First-principles data

According to r²SCAN, Hf4AgIn in Cmmm, No. 65 has a reflectance (λ = 450 nm) of 51 %, a reflectance (λ = 550 nm) of 51 %, a reflectance (λ = 633 nm) of 55 % and a reflectance (λ = 650 nm) of 55 %. At the r²SCAN level, LaGa2Al2 in I4/mmm shows a reflectance (λ = 450 nm) of 56 %, a reflectance (λ = 550 nm) of 57 %, a reflectance (λ = 633 nm) of 61 % and a reflectance (λ = 650 nm) of 62 %. According to r²SCAN, Mg6PdAu2 in P-3m1 has a reflectance (λ = 450 nm) of 76 %, a reflectance (λ = 550 nm) of 78 %, a reflectance (λ = 633 nm) of 75 % and a reflectance (λ = 650 nm) of 74 %. According to r²SCAN, EuZn2Ge2 in I4/mmm, No. 139 has a reflectance (λ = 450 nm) of 53 %, a reflectance (λ = 550 nm) of 51 %, a reflectance (λ = 633 nm) of 52 % and a reflectance (λ = 650 nm) of 52 %. According to r²SCAN, La3Ag2Ga in P4/mmm, No. 123 has a reflectance (λ = 450 nm) of 51 %, a reflectance (λ = 550 nm) of 55 %, a reflectance (λ = 633 nm) of 58 % and a reflectance (λ = 650 nm) of 59 %. According to r2SCAN+rVV10, AgPbBr4 in P2_1/c, No. 14 has a reflectance (λ = 450 nm) of 10 %, a reflectance (λ = 550 nm) of 9 %, a reflectance (λ = 633 nm) of 11 % and a reflectance (λ = 650 nm) of 12 %. According to r²SCAN, Sr2ZnGa3 in Cm, No. 8 has a reflectance (λ = 450 nm) of 57 %, a reflectance (λ = 550 nm) of 59 %, a reflectance (λ = 633 nm) of 52 % and a reflectance (λ = 650 nm) of 53 %. According to r²SCAN, SrIn6Sn in Cmmm, No. 65 has a reflectance (λ = 450 nm) of 83 %, a reflectance (λ = 550 nm) of 83 %, a reflectance (λ = 633 nm) of 84 % and a reflectance (λ = 650 nm) of 84 %. At the r²SCAN level, HfTa2Mo in Immm shows a reflectance (λ = 450 nm) of 48 %, a reflectance (λ = 550 nm) of 50 %, a reflectance (λ = 633 nm) of 53 % and a reflectance (λ = 650 nm) of 54 %. At the r²SCAN level, LaYMo2Si2C in Cm shows a reflectance (λ = 450 nm) of 46 %, a reflectance (λ = 550 nm) of 51 %, a reflectance (λ = 633 nm) of 49 % and a reflectance (λ = 650 nm) of 49 %. At the r²SCAN level, Ta2VSi6 in C222, No. 21 shows a reflectance (λ = 450 nm) of 50 %, a reflectance (λ = 550 nm) of 53 %, a reflectance (λ = 633 nm) of 49 % and a reflectance (λ = 650 nm) of 49 %. According to r²SCAN, Pt3GeBi2 in Cmcm, No. 63 has a reflectance (λ = 450 nm) of 57 %, a reflectance (λ = 550 nm) of 63 %, a reflectance (λ = 633 nm) of 68 % and a reflectance (λ = 650 nm) of 69 %. According to r²SCAN, Hf3TiZn2 in P4mm has a reflectance (λ = 450 nm) of 55 %, a reflectance (λ = 550 nm) of 53 %, a reflectance (λ = 633 nm) of 51 % and a reflectance (λ = 650 nm) of 51 %. According to r²SCAN, Rh2AuGa in P4/mmm, No. 123 has a reflectance (λ = 450 nm) of 58 %, a reflectance (λ = 550 nm) of 58 %, a reflectance (λ = 633 nm) of 55 % and a reflectance (λ = 650 nm) of 55 %. According to r²SCAN, Ca2Mg3Ni2 in C2/m, No. 12 has a reflectance (λ = 450 nm) of 64 %, a reflectance (λ = 550 nm) of 60 %, a reflectance (λ = 633 nm) of 61 % and a reflectance (λ = 650 nm) of 62 %. At the r²SCAN level, Co3Si in Pmmn shows a reflectance (λ = 450 nm) of 59 %, a reflectance (λ = 550 nm) of 64 %, a reflectance (λ = 633 nm) of 64 % and a reflectance (λ = 650 nm) of 64 %. According to r²SCAN, U2PtAl3 in P6_3/mmc, No. 194 has a reflectance (λ = 450 nm) of 53 %, a reflectance (λ = 550 nm) of 55 %, a reflectance (λ = 633 nm) of 59 % and a reflectance (λ = 650 nm) of 59 %. At the r²SCAN level, V5CrFe2 in I4/mmm, No. 139 shows a reflectance (λ = 450 nm) of 58 %, a reflectance (λ = 550 nm) of 58 %, a reflectance (λ = 633 nm) of 55 % and a reflectance (λ = 650 nm) of 55 %. At the r²SCAN level, Zr4AlSnN2 in P-6m2 shows a reflectance (λ = 450 nm) of 55 %, a reflectance (λ = 550 nm) of 54 %, a reflectance (λ = 633 nm) of 49 % and a reflectance (λ = 650 nm) of 49 %. According to r²SCAN, MgZnSi in F-43m, No. 216 has a reflectance (λ = 450 nm) of 58 %, a reflectance (λ = 550 nm) of 54 %, a reflectance (λ = 633 nm) of 55 % and a reflectance (λ = 650 nm) of 55 %. According to r²SCAN, TiTa3Ge2C2 in P3m1, No. 156 has a reflectance (λ = 450 nm) of 45 %, a reflectance (λ = 550 nm) of 49 %, a reflectance (λ = 633 nm) of 51 % and a reflectance (λ = 650 nm) of 51 %. According to r²SCAN, W3Ni2Ir2 in Cmmm, No. 65 has a reflectance (λ = 450 nm) of 61 %, a reflectance (λ = 550 nm) of 61 %, a reflectance (λ = 633 nm) of 62 % and a reflectance (λ = 650 nm) of 62 %. At the r²SCAN level, ordered ZrNi2In0.5Al0.5 in P-3m1, No. 164 shows a reflectance (λ = 450 nm) of 50 %, a reflectance (λ = 550 nm) of 46 %, a reflectance (λ = 633 nm) of 41 % and a reflectance (λ = 650 nm) of 40 %. According to r²SCAN, YMn2Si2C in P4/mmm, No. 123 has a reflectance (λ = 450 nm) of 47 %, a reflectance (λ = 550 nm) of 48 %, a reflectance (λ = 633 nm) of 51 % and a reflectance (λ = 650 nm) of 52 %. According to r²SCAN, PtAu in Cmmm, No. 65 has a reflectance (λ = 450 nm) of 59 %, a reflectance (λ = 550 nm) of 67 %, a reflectance (λ = 633 nm) of 71 % and a reflectance (λ = 650 nm) of 71 %. At the r²SCAN level, Ni2RuZn in P4/mmm, No. 123 shows a reflectance (λ = 450 nm) of 67 %, a reflectance (λ = 550 nm) of 68 %, a reflectance (λ = 633 nm) of 66 % and a reflectance (λ = 650 nm) of 66 %. According to r²SCAN, Ca2RhPtSn4 in Amm2 has a reflectance (λ = 450 nm) of 49 %, a reflectance (λ = 550 nm) of 49 %, a reflectance (λ = 633 nm) of 48 % and a reflectance (λ = 650 nm) of 48 %. According to r²SCAN, Y8Pd24Al in Pm-3m has a reflectance (λ = 450 nm) of 52 %, a reflectance (λ = 550 nm) of 57 %, a reflectance (λ = 633 nm) of 56 % and a reflectance (λ = 650 nm) of 56 %. At the r²SCAN level, MgNiB4 in Cmmm shows a reflectance (λ = 450 nm) of 40 %, a reflectance (λ = 550 nm) of 41 %, a reflectance (λ = 633 nm) of 40 % and a reflectance (λ = 650 nm) of 40 %. According to r²SCAN, Cs2RbPa2O7 in I4/mmm, No. 139 has a reflectance (λ = 450 nm) of 8 %, a reflectance (λ = 550 nm) of 9 %, a reflectance (λ = 633 nm) of 8 % and a reflectance (λ = 650 nm) of 8 %. According to r²SCAN, SrRu2Al9 in P6/mmm has a reflectance (λ = 450 nm) of 56 %, a reflectance (λ = 550 nm) of 52 %, a reflectance (λ = 633 nm) of 46 % and a reflectance (λ = 650 nm) of 44 %. According to r²SCAN, CaIrZnAl in C2/m, No. 12 has a reflectance (λ = 450 nm) of 53 %, a reflectance (λ = 550 nm) of 53 %, a reflectance (λ = 633 nm) of 53 % and a reflectance (λ = 650 nm) of 54 %.